DFT results

When the silicon–nitrogen complex (Si_Y–N_O) in cubic O3Y2 (charge -1, spin 1/2, on the Y site with 6 O at a mean 2.28 Å, about C1 symmetry, nucleus: Si with 3 O at 1.69 to 1.73 Å and 1 N at 1.74 Å, part of the defect, 3.77 Å from the atom with the most spin) is calculated with DD-PBE0 on HSE06 geometries (remark: this charge is never the stable one; the isotropic part lacks core polarization), the ²⁹Si isotropic hyperfine coupling constant is -17.7 MHz and the anisotropic ²⁹Si hyperfine constant b (A∥ = a + 2b) is -0.83 MHz.
When substitutional platinum on the silicon site in zinc blende CSi (3C polytype, charge +1, spin 1/2, about C1 symmetry, nucleus: Si with 4 C at 1.88 to 1.90 Å, 3.15 Å from the atom with the most spin) is calculated with DD-PBE0 on HSE06 geometries (remark: the isotropic part lacks core polarization), the ²⁹Si isotropic hyperfine coupling constant is -16.0 MHz and the anisotropic ²⁹Si hyperfine constant b (A∥ = a + 2b) is -1.47 MHz.
When the sodium–aluminum complex (Na_i–Al_Si) in alpha-quartz O2Si (charge -1, spin 1/2, about C1 symmetry, nucleus: Si with 4 O at 1.65 to 1.78 Å, with the most spin) is calculated with PBEsol on HSE06 geometries (remark: this charge is never the stable one; the isotropic part lacks core polarization), the ²⁹Si isotropic hyperfine coupling constant is -945 MHz and the anisotropic ²⁹Si hyperfine constant b (A∥ = a + 2b) is -35.7 MHz.
When the cobalt–tin complex (Co_i–Sn_Si) in Si (charge +1, spin 1, about C2v symmetry, nucleus: Si with 4 Si at 2.35 to 2.36 Å, 4.53 Å from the atom with the most spin, mean of 4 alike) is calculated with DD-PBE0 on HSE06 geometries (remark: the isotropic part lacks core polarization), the ²⁹Si isotropic hyperfine coupling constant is -4.36 MHz and the anisotropic ²⁹Si hyperfine constant b (A∥ = a + 2b) is -0.84 MHz.
We ran hybrid DFT (HSE06) on the silicon–aluminum complex (Si_Hf–Al_Hf) in monoclinic HfO2 (charge 0, spin 1/2, about C1 symmetry, nucleus: Si with 4 O at 1.64 to 1.66 Å, part of the defect, 2.87 Å from the atom with the most spin) (remark: a lower, rearranged state exists; the isotropic part lacks core polarization) and found that its ²⁹Si isotropic hyperfine coupling constant is 17.7 MHz and its anisotropic ²⁹Si hyperfine constant b (A∥ = a + 2b) is -0.62 MHz.
We ran hybrid DFT (HSE06) on the silicon–carbon complex (Si_Zr–C_O) in m-O2Zr (charge +1, spin 1/2, on the O site with 4 Zr at a mean 2.21 Å, about C1 symmetry, nucleus: Si with 3 O at 1.64 to 1.67 Å and 1 C at 1.86 Å, part of the defect, 1.86 Å from the atom with the most spin) (remark: this charge is never the stable one; the isotropic part lacks core polarization) and found that its ²⁹Si isotropic hyperfine coupling constant is 39.4 MHz and its anisotropic ²⁹Si hyperfine constant b (A∥ = a + 2b) is -3.39 MHz.
We ran r2SCAN on HSE06 geometries on substitutional niobium on the silicon site in zinc blende GeSi (an ordered alloy, charge -1, spin 1, about Td symmetry, nucleus: Si with 4 Ge at 2.38 to 2.40 Å, 3.96 Å from the atom with the most spin, mean of 12 alike) (remark: the isotropic part lacks core polarization) and found that its ²⁹Si isotropic hyperfine coupling constant is -24.8 MHz and its anisotropic ²⁹Si hyperfine constant b (A∥ = a + 2b) is -0.80 MHz.
When the vacancy–silicon complex (Va_N–Si_B) in c-BN (charge 0, spin 1, about C3v symmetry, nucleus: Si with 3 N at 1.85 Å and 3 B at 2.18 Å, part of the defect and with the most spin) is calculated with hybrid DFT (HSE06) (remark: the isotropic part lacks core polarization), the ²⁹Si isotropic hyperfine coupling constant is 57.7 MHz and the anisotropic ²⁹Si hyperfine constant b (A∥ = a + 2b) is 13.1 MHz.
We ran hybrid DFT (HSE06) on substitutional iridium on the silicon site in β-N4Si3 (P6_3/m, #176) (charge -1, spin 1, about Cs symmetry, nucleus: Si with 4 N at 1.66 to 1.75 Å, 3.06 Å from the atom with the most spin, mean of 2 alike) (remark: the ground state is unsure; the isotropic part lacks core polarization) and found that its ²⁹Si isotropic hyperfine coupling constant is -11.5 MHz and its anisotropic ²⁹Si hyperfine constant b (A∥ = a + 2b) is -0.74 MHz.
We ran DD-PBE0 on HSE06 geometries on Co on Si's site in Si2N2O (Cmc21) (charge -2, spin 3/2, about C1 symmetry, nucleus: Si with 1 O at 1.64 Å and 3 N at 1.65 to 1.75 Å, 3.16 Å from the atom with the most spin) (remark: the isotropic part lacks core polarization) and found that its ²⁹Si isotropic hyperfine coupling constant is -0.75 MHz and its anisotropic ²⁹Si hyperfine constant b (A∥ = a + 2b) is -0.38 MHz.
We ran DD-PBE0 on HSE06 geometries on Ge on La's site next to Si on La's site in hexagonal La2O3 (P-3m1) (charge +1, spin 1/2, about C1 symmetry, nucleus: Si with 4 O at 1.64 to 1.67 Å and 2 La at 3.24 to 3.25 Å, part of the defect, 3.73 Å from the atom with the most spin) (remark: this charge is never the stable one; the isotropic part lacks core polarization) and found that its ²⁹Si isotropic hyperfine coupling constant is -0.36 MHz and its anisotropic ²⁹Si hyperfine constant b (A∥ = a + 2b) is -0.36 MHz.
When the silicon–magnesium complex (Si_Al–Mg_Al) in AlN (charge +1, spin 1/2, about C1 symmetry, nucleus: Si with 4 N at 1.74 to 1.79 Å, part of the defect, 3.78 Å from the atom with the most spin) is calculated with PBEsol on HSE06 geometries (remark: the isotropic part lacks core polarization), the ²⁹Si isotropic hyperfine coupling constant is 1.03 MHz and the anisotropic ²⁹Si hyperfine constant b (A∥ = a + 2b) is -0.15 MHz.
When the yttrium–titanium complex (Y_Hf–Ti_Hf) in HfO4Si (I4_1/amd, #141) (charge 0, spin 1/2, about C1 symmetry, nucleus: Si with 4 O at 1.58 to 1.67 Å, 1.67 Å from the atom with the most spin) is calculated with PBEsol on HSE06 geometries (remark: the isotropic part lacks core polarization), the ²⁹Si isotropic hyperfine coupling constant is 15.5 MHz and the anisotropic ²⁹Si hyperfine constant b (A∥ = a + 2b) is -0.60 MHz.